Simulation summary

* In2Sn (Fm-3m): r2SCAN meta-GGA formation energy relative to the convex hull 68 meV per atom